Computed values

When ThAg$_5$ [#216] is calculated with r2SCAN meta-GGA, the formation enthalpy is -0.09 eV/atom.
When La5Ni5Zn2 [C2/m] is calculated with r2SCAN meta-GGA, the formation enthalpy is -0.26 eV/atom.
We ran r2SCAN meta-GGA on W$_2$Fe$_5$SiB$_2$ [#127] and found that its formation enthalpy is -0.16 eV/atom.
We ran r2SCAN meta-GGA on NiAl12 [Im-3] and found that its formation enthalpy is -0.04 eV/atom.
We ran r2SCAN meta-GGA on La$_2$CuZnAl$_6$ [#99] and found that its formation enthalpy is -0.50 eV/atom.
We ran r2SCAN+rVV10 on La$_2$Te$_3$ [#62] and found that its formation enthalpy is -1.89 eV/atom. In experiments on La2Te3 (I-43d), the formation enthalpy is -187.5 kcal/mol (298 K).
When TiTaRhAu [#99] is calculated with r2SCAN meta-GGA, the formation enthalpy is -0.48 eV/atom.
When beta-CuSe is calculated with r2SCAN+rVV10, the formation enthalpy is -0.11 eV/atom. Experiment gives CuSe (Cmcm) a formation enthalpy of -36.8 kJ/mol (β, 298 K).
When NaCuHfSeS$_2$ [#63] is calculated with r2SCAN meta-GGA, the formation enthalpy is -1.33 eV/atom.
We ran r2SCAN+rVV10 on C$_{14}$H$_{14}$N$_2$O$_2$S$_2$ [#2] and found that its formation enthalpy is -0.12 eV/atom.
When CeBa₂KF₈ [I4̄m2] is calculated with r2SCAN+U, the formation enthalpy is -4.09 eV/atom.
When LaNi$_3$PdGa [#10] is calculated with r2SCAN meta-GGA, the formation enthalpy is -0.53 eV/atom.
When SrAg$_2$GaGe [#107] is calculated with r2SCAN meta-GGA, the formation enthalpy is -0.36 eV/atom.
When MoFeGaC [#164] is calculated with r2SCAN meta-GGA, the formation enthalpy is 0.02 eV/atom.
We ran r2SCAN+U+rVV10 on TlCd$_2$MnBr$_8$ [#2] and found that its formation enthalpy is -0.90 eV/atom.
We ran r2SCAN meta-GGA on CaAu$_2$ [#191] and found that its formation enthalpy is -0.75 eV/atom.
When Hf$_3$Cu$_4$Sn$_2$ [#189] is calculated with r2SCAN meta-GGA, the formation enthalpy is -0.21 eV/atom.
When C$_6$H$_4$S$_4$ [#14] is calculated with r2SCAN+rVV10, the formation enthalpy is 0.20 eV/atom.
When TmWC$_2$ [#62] is calculated with r2SCAN meta-GGA, the formation enthalpy is -0.45 eV/atom.
We ran r2SCAN meta-GGA on La4PtAl [P21/m] and found that its formation enthalpy is -0.55 eV/atom.
We ran r2SCAN+U on KNaPuF6 [P-31c] and found that its formation enthalpy is -3.49 eV/atom.
We ran r2SCAN+rVV10 on CaSb$_2$F$_{12}$ [#5] and found that its formation enthalpy is -2.87 eV/atom.
We ran r2SCAN meta-GGA on ScHf$_5$Zr$_3$ [#193] and found that its formation enthalpy is 0.00 eV/atom.
We ran r2SCAN meta-GGA on LaMnGa3 [Pm-3m] and found that its formation enthalpy is -0.46 eV/atom.